With HISS, we obtain for BaSrRhGe (R3m) a density of states within about 0.2 eV of the Fermi level of 0.937 states/eV per atom and a mean Fermi velocity of 2.736 10⁵ m/s. Calculations on ordered CdS0.2Te0.8 (R3m) with PET-OMat-S (machine-learned potential) yield a formation energy of -0.47 eV per atom. With HSE06, we obtain for Rb2PdF5 (P4/mmm) (remark: without LO-TO splitting) a highest zone-center phonon frequency of 541 cm⁻¹. With HSE06, we obtain for BeGeP2 (I-42d) a calculated band gap of 1.64 eV.